Calculated properties

1. SiH3I adspecies on the Si termination of Mo5Si3(110): RPBE//rev-vdW-DF2 (remark: the same calculation in rev-vdW-DF2 missed its lab check; some starts fell apart, so it may be short-lived) adsorption energy E_ads (negative = bound) -0.55 eV, ΔE_form with SiH4, HI and H2 gases as the energy reference -1.16 eV
2. formation of [VO2(C2H5NO2)2(H2O)]⁺ from [VO(C2H5NO2)(OH)2(H2O)2]⁺ and C2H5NO2 in water with loss of 2 H2O, ligand, in any protonation state: glycinate: DLPNO-CCSD(T)/CBS//B3LYP-D4 plus ωB97M-V/SMD solvation with no outer waters (remark: not checked against measurements, and ωB97M-V/SMD's mean absolute error on binding constants is 9.3 log units) log10(Keq) at T = 25 °C 9.9
3. rhombohedral LaAlO3 in R-3c, B on O's site: DD-RSH-CAM most positive stable charge state 5 e, lowest value of q among the stable charge states -3 e
4. Mg1 Se8 Zn7 in F-43m, No. 216, Sn-on-Mg substitution, an ordered alloy: DD-RSH-CAM spectral width of the emission at T = 300 K (h⁺ capture, initial q = +1) 0.41 eV
5. CH3OH* dissociation into CH2OH* + H* on the Ir(111) surface at an acac coverage of 3.1 nm⁻², 1.61 nm² cell, acac: acetylacetonate: harmonic transition-state theory on RPBE//rev-vdW-DF2 (remark: the layer has a lower arrangement that the search missed; the search may have missed a lower arrangement of the layer) 200 °C forward rate constant, log10(k/s⁻¹) -10.6, 300 °C forward rate constant, log10(k/s⁻¹) -6.9, 400 °C forward rate constant, log10(k/s⁻¹) -4.3, decadic logarithm of the reactive sticking coefficient at 300 °C in the absence of blocking by the layer -23.7
6. amorphous In-Zn oxide (In:Zn = 1:3), In atom (with a share of the trapped electrons; neighbours O at 2.20, 2.28, 2.29 and 2.31 Å; nearest metal Zn at 2.73 Å; 1.7 Å from the defect) at an O vacancy with one H 3.4 Å away (charge -1; as H on metal; the missing O was bonded to 3 In and 1 Zn; the metals nearest to the vacant site are In at 1.7 Å, Zn at 2.0 Å, Zn at 2.2 Å, Zn at 2.7 Å and Zn at 3.0 Å): HSE06 on r²SCAN geometries (remark: such values missed their lab check, which had only other elements; a learned potential made the glass; it may ionize in a larger cell; metals trap two of the electrons, and in HSE06 such forms are almost never as stable as charge +1) ¹¹⁵In quadrupole coupling C_Q (eQV_zz/h) -219 MHz, quadrupole asymmetry parameter η 0.53
7. a shorted capacitor of wurtzite Al0.67Sc0.33N (0001) between Mo(110) electrodes, 8 cation planes thick, ordered alloy with zigzag chains of the rarer cation, bcc Mo strained to fit the film, single domain, with Ti in place of the metal of the electrode's first plane at its top interface, at the top electrode: spin-polarized r²SCAN+rVV10 on geometries relaxed without spin (remark: the same calculation in r2SCAN+rVV10 missed its lab check; an interface reacted; includes any change in the interface's bonding) electron barrier change ΔΦn upon polarization switching (away from the electrode minus toward it) -0.36 eV
8. O-deficient orthorhombic Pca2_1 HfO2 with uncompensated vacancies on 3.12% of the O sites, (111) film at +2% biaxial strain, Hf32O62 cell, uniform polarization reversal with oxygen crossing the cation planes, through Pbcm: r²SCAN+rVV10 (remark: this method missed its lab check; real films switch at far lower fields) intrinsic coercive field for forward switching, from the steepest slope of the energy path 17.2 MV/cm, backward intrinsic coercive field (maximum-slope estimate from the switching path) 17.2 MV/cm
9. entrance-channel complex for gas-phase formation of Nb(SiHCl2)Cl4 from NbCl5 and SiHCl by insertion, singlet: ωB97M-V//ωB97X-D3(BJ) (remark: not checked against measurements) 298 K enthalpy referenced to the isolated reactants -101.1 kJ mol⁻¹
10. Co in P63/mmc, C migration by the interstitial mechanism, ferromagnetic, in the slowest direction, along [001]: RPBE + harmonic transition-state theory (remark: this method missed its lab check on diffusivities) log10 of the diffusion coefficient in m²/s at 100 °C -27.4, log10 of the diffusion coefficient in m²/s at 400 °C -17.9, log10 of the diffusion coefficient in m²/s at 800 °C -13.5, diffusion Ea (local Arrhenius slope, 400 °C) 1.59 eV, log₁₀[D₀/(m² s⁻¹)] at 400 °C -6.0
11. Cu in Fm-3m, No. 225, randomly distributed Ta_Cu substitutional defects, 2.9 per 100 lattice sites: DFT-PBEsol electronic density of states at the Fermi energy, N(EF) 0.34 states/(eV atom)
12. bare (100) surface of ZrN, ordered monolayer of the phosphonic acid C6H7O3P (R-PO(OH)2 → RPO3H* + ½ H2, R = phenyl), 3.82 molecules per nm², 2 per cell: BEEF-vdW on rev-vdW-DF2 geometries (remark: not checked against measurements) per-molecule reaction energy ΔEr (from the uncoated surface and gaseous reactant, ΔEr < 0 favorable) -3.78 eV, substrate workfunction (WF) before SAM deposition 2.70 eV
13. C on O's site near the interface of amorphous Al2O3 on β-Ga2O3(-201), 0.8 Å into the β-Ga2O3 from interface 1: DFT-r2SCAN (remark: one site in one model; a metastable level in HSE06; includes a wider rearrangement of the stack; the same calculation in HSE06 missed its lab check) thermodynamic transition level ε(+5/+4) relative to the β-Ga2O3 VBM 0.82 eV, thermodynamic transition level ε(+3/+2) relative to the β-Ga2O3 VBM 2.04 eV, thermodynamic transition level ε(+2/+1) relative to the β-Ga2O3 VBM 1.56 eV
14. 4H-SiC, complex formed by a Cl-on-C substitution and a C antisite on the Si site, 4H polytype, charge +2, spin 1/2, on the hexagonal site of Si and the quasi-cubic site of C, about Cs symmetry, nucleus: C with 4 Si at 1.88 to 1.89 Å, 4.35 Å from the atom with the most spin, mean of 2 alike: DD-PBE0 on HSE06 geometries ¹³C Fermi contact term a 22.5 MHz, dipolar part of the ¹³C hyperfine interaction, (A∥ − A_iso)/2 1.53 MHz, spin density integrated over the atom's Voronoi cell 0.017 electrons
15. monoclinic P21/c phase of HfO2 with 3.12 cat.% Ca, a compensating O-vacancy site fraction of 1.56% and an uncompensated one of 1.56%, stress-free, one quasi-random Hf31CaO62 cell: DFT-HSE06 (remark: not checked against measurements) theoretical band gap Eg (counting any defect levels) 2.8 eV
16. bare Mo(110) surface, O atom (bonded to 3 Mo of the surface; one of 2 alike) of reacted SO2 (split into 2 × O (on Mo) and S (on Mo)), coverage 0.89 per nm²: r²SCAN+rVV10 (remark: other products may be lower) shortest O(adsorbate)–Mo(surface) bond length 1.99 Å, d_max(O–Mo) to the surface 2.06 Å, vertical offset Δz from the highest non-H atom of the pre-adsorption surface 1.2 Å